{"compound": "W interstitial in a-Zr2Al2O7", "system": "E_F = E_CBM − E_g/2", "method": "HSE06 on r2SCAN geometries", "remark": "not checked against measurements; a learned potential made the glass", "most stable charge state [e]": 5}
{"compound": "Ir interstitial in a-TiSi2O6", "system": "E_F = E_CBM − E_g/2", "method": "r2SCAN+rVV10 on r2SCAN geometries", "remark": "not checked against measurements; a learned potential made the glass", "most stable charge state [e]": 1}
{"compound": "cubic GaAs", "space_group": "F-43m", "system": "Ga-site Ni at the 90° As-core Shockley partial, Burgers vector 1/6⟨112⟩, line along ⟨110⟩, glide plane (111), core structure: glide set, with the double-period reconstruction, one defect per 16.0 Å of line", "method": "HSE06 on r2SCAN geometries", "remark": "not checked against measurements", "most stable charge state (at the core, Fermi level at mid-gap) [e]": -2, "most stable charge state (in the bulk, Fermi level at mid-gap) [e]": -1, "transition level above the bulk valence band (0/-1, in the bulk) [eV]": 0.11, "transition level above the bulk valence band (-1/-2, in the bulk) [eV]": 1.26}
{"compound": "an extra Ni atom in amorphous GeSe", "system": "Fermi level at mid-gap", "method": "r2SCAN+rVV10 on r2SCAN geometries", "remark": "not checked against measurements; a learned potential made the glass", "most stable charge state [e]": 0.00}
{"compound": "cubic SiC", "space_group": "F-43m", "system": "nitrogen on the silicon sublattice at the Si-core 30° Shockley partial dislocation, Burgers vector 1/6⟨112⟩, line along ⟨110⟩, glide plane (111), core structure: glide set, with its core atoms paired along the line, one defect per 12.3 Å of line", "method": "HSE06 on r2SCAN geometries", "remark": "not checked against measurements", "most stable charge state (at the core, Fermi level at mid-gap) [e]": 1, "most stable charge state (in the bulk, Fermi level at mid-gap) [e]": 1, "transition level above the bulk valence band (+1/0, at the core) [eV]": 1.47, "transition level above the bulk valence band (0/-1, at the core) [eV]": 1.95, "transition level above the bulk valence band (+1/0, in the bulk) [eV]": 1.86, "transition level above the bulk valence band (0/-1, in the bulk) [eV]": 2.19}
{"compound": "Zn interstitial in a-Ga2O3", "system": "E_F = E_CBM − E_g/2", "method": "r2SCAN+rVV10 on r2SCAN geometries", "remark": "not checked against measurements; a learned potential made the glass", "most stable charge state [e]": 2}
{"compound": "Ta interstitial in a-In2O3", "system": "E_F = E_CBM − E_g/2", "method": "PBEsol on r2SCAN geometries", "remark": "not checked against measurements; a learned potential made the glass; the cell was lower at charge +3 and +4, which isn't counted", "most stable charge state [e]": 5}
{"compound": "Ge", "space_group": "Fd-3m", "system": "S on Ge's site at the 90° Shockley partial, Burgers vector 1/6⟨112⟩, line along ⟨110⟩, glide plane (111), core structure: glide set, with the double-period reconstruction, one defect per 16.1 Å of line", "method": "HSE06 on r2SCAN geometries", "remark": "not checked against measurements; an electronic state is unsure", "most stable charge state (at the core, Fermi level at mid-gap) [e]": 0.00, "most stable charge state (in the bulk, Fermi level at mid-gap) [e]": 1, "transition level above the bulk valence band (0/-1, at the core) [eV]": 0.54, "transition level above the bulk valence band (+2/+1, in the bulk) [eV]": 0.33, "transition level above the bulk valence band (+1/0, in the bulk) [eV]": 0.44}
{"compound": "hexagonal GaN", "space_group": "P63mc", "system": "Ni_i at a pure-edge threading dislocation with b = 1/3⟨11-20⟩, Burgers vector 1/3⟨11-20⟩, line along [0001], glide plane (1-100), core structure: 8 ring, one defect per 10.4 Å of line", "method": "HSE06 on r2SCAN geometries", "remark": "not checked against measurements", "most stable charge state (at the core, Fermi level at mid-gap) [e]": 1, "most stable charge state (in the bulk, Fermi level at mid-gap) [e]": 1, "transition level above the bulk valence band (+1/0, at the core) [eV]": 2.02, "transition level above the bulk valence band (0/-1, at the core) [eV]": 2.28, "transition level above the bulk valence band (-1/-3, at the core) [eV]": 2.69, "transition level above the bulk valence band (+2/+1, in the bulk) [eV]": 1.30}
{"compound": "AlN", "space_group": "P63mc", "system": "interstitial N at the threading mixed (a+c) dislocation, Burgers vector 1/3⟨11-23⟩, line along [0001], glide plane (1-100), lowest core structure found, one defect per 10.0 Å of line", "method": "HSE06 on r2SCAN geometries", "remark": "not checked against measurements", "most stable charge state (at the core, Fermi level at mid-gap) [e]": -1, "most stable charge state (in the bulk, Fermi level at mid-gap) [e]": -1, "transition level above the bulk valence band (+2/0, at the core) [eV]": 1.78, "transition level above the bulk valence band (0/-1, at the core) [eV]": 2.05, "transition level above the bulk valence band (-1/-2, at the core) [eV]": 3.89, "transition level above the bulk valence band (-2/-3, at the core) [eV]": 3.90}
{"compound": "Co interstitial in a-Zr2Al2O7", "system": "E_F = E_CBM − E_g/2", "method": "r2SCAN+rVV10 on r2SCAN geometries", "remark": "not checked against measurements; a learned potential made the glass", "most stable charge state [e]": 2}
{"compound": "an extra Sb atom in amorphous AlN", "system": "Fermi level at mid-gap", "method": "r²SCAN", "remark": "not checked against measurements; a learned potential made the glass", "most stable charge state [e]": 1}
{"compound": "Mn interstitial in a-Al2O3", "system": "E_F = E_CBM − E_g/2", "method": "HSE06 on r2SCAN geometries", "remark": "not checked against measurements; a learned potential made the glass", "most stable charge state [e]": 2}
{"compound": "BP", "space_group": "F-43m", "system": "In on B's site at the B core of the 30° Shockley partial, Burgers vector 1/6⟨112⟩, line along ⟨110⟩, glide plane (111), core structure: glide set, with its core atoms paired along the line, one defect per 12.8 Å of line", "method": "HSE06 on r2SCAN geometries", "remark": "not checked against measurements", "most stable charge state (at the core, Fermi level at mid-gap) [e]": 0.00, "most stable charge state (in the bulk, Fermi level at mid-gap) [e]": 0.00, "transition level above the bulk valence band (+2/0, at the core) [eV]": 0.27}
{"compound": "isolated Ti atom dissolved in a-SiOₓ of composition x = 1.5", "system": "E_F = E_CBM − E_g/2", "method": "HSE06 on r2SCAN geometries", "remark": "not checked against measurements; the glass is a bond-switching model; charge or spin leaves the guest in some cells", "most stable charge state [e]": 1}
{"compound": "cubic GaSb", "space_group": "F-43m", "system": "germanium on the antimony sublattice at the Sb-core 90° Shockley partial dislocation, Burgers vector 1/6⟨112⟩, line along ⟨110⟩, glide plane (111), core structure: glide set, with the double-period reconstruction, one defect per 17.3 Å of line", "method": "HSE06 on r2SCAN geometries", "remark": "not checked against measurements; an electronic state is unsure", "most stable charge state (at the core, Fermi level at mid-gap) [e]": -1, "most stable charge state (in the bulk, Fermi level at mid-gap) [e]": -1}
{"compound": "an extra Ru atom in amorphous SrTiO3", "system": "Fermi level at mid-gap", "method": "r²SCAN", "remark": "not checked against measurements; a learned potential made the glass", "most stable charge state [e]": 2}
{"compound": "extra Ge atom in porous organosilicate glass (SiCOH) with two methyl groups to three Si", "system": "E_F = E_CBM − E_g/2", "method": "HSE06 on r2SCAN geometries", "remark": "not checked against measurements; the glass is a bond-switching model; no lower charge was tried", "most stable charge state [e]": 0.00}
{"compound": "Co interstitial in a-GeO2", "system": "E_F = E_CBM − E_g/2", "method": "PBEsol on r2SCAN geometries", "remark": "not checked against measurements; a learned potential made the glass", "most stable charge state [e]": 2}
{"compound": "Ni interstitial in a-In2O3", "system": "E_F = E_CBM − E_g/2", "method": "DD-PBE0 on r2SCAN geometries", "remark": "not checked against measurements; a learned potential made the glass", "most stable charge state [e]": 3}
{"compound": "cubic Si", "space_group": "Fd-3m", "system": "interstitial silver atom at a pure-edge Lomer dislocation, Burgers vector 1/2⟨110⟩, line along ⟨110⟩, glide plane (001), core structure: 5/7 ring, one defect per 15.4 Å of line", "method": "HSE06 on r2SCAN geometries", "remark": "not checked against measurements; the crystal between the cell's cores is strongly sheared", "most stable charge state (at the core, Fermi level at mid-gap) [e]": 1, "most stable charge state (in the bulk, Fermi level at mid-gap) [e]": 1, "transition level above the bulk valence band (+1/0, at the core) [eV]": 0.79}
{"compound": "Pt interstitial in a-Si2N2O", "system": "E_F = E_CBM − E_g/2", "method": "r²SCAN", "remark": "not checked against measurements; a learned potential made the glass; the guest binds to a flaw of the glass in some cells", "most stable charge state [e]": 0.00}
{"compound": "cubic BAs", "space_group": "F-43m", "system": "B-site In at the 30° As-core Shockley partial, Burgers vector 1/6⟨112⟩, line along ⟨110⟩, glide plane (111), core structure: glide set, with its core atoms paired along the line, one defect per 13.5 Å of line", "method": "HSE06 on r2SCAN geometries", "remark": "not checked against measurements", "most stable charge state (at the core, Fermi level at mid-gap) [e]": 0.00, "most stable charge state (in the bulk, Fermi level at mid-gap) [e]": 0.00}
{"compound": "additional Au atom in organosilicate glass (SiCOH) with a 25% fraction of CH2 bridging groups", "system": "E_F = E_CBM − E_g/2", "method": "PBEsol on r2SCAN geometries", "remark": "not checked against measurements; the glass is a bond-switching model; no lower charge was tried", "most stable charge state [e]": -1}
{"compound": "Co interstitial in a-Y2O3", "system": "E_F = E_CBM − E_g/2", "method": "DD-PBE0 on r2SCAN geometries", "remark": "not checked against measurements; a learned potential made the glass", "most stable charge state [e]": 2}